First-principles data

Task: estimate the r²SCAN+rVV10 result for an inhibitor layer of 1,3-dimethylimidazol-2-ylidene (bound by IMe → C5H7N2* + ½ H2) on clean W(110) surface (1.48 nm² periodic slab model) (remark: this method missed its lab check on layers' densities and losses; the full layer is bonded otherwise than a lone molecule).
Answer: reaction energy per added molecule (from 2.7 to 3.4 per nm²) -1.81 eV and reaction energy per added molecule (from 3.4 to 4 per nm²) -1.17 eV

Q: What does rev-vdW-DF2 give for an ordered monolayer of the aminosilane C8H21NSi (O-H* + R-SiMe2(NMe2) → O-SiMe2R* + HNMe2, R = butyl) on α-Al2O3(0001) (hydroxylated, 15.3 μ-OH/nm²) (remark: not checked against measurements; a small difference, which magnifies errors)?
A: The reaction energy per added molecule (on going from 2.04 to 2.56 per nm², negative if favourable) is -0.7 eV and the reaction energy per added molecule (on going from 2.56 to 3.41 per nm², negative if favourable) is 2.9 eV.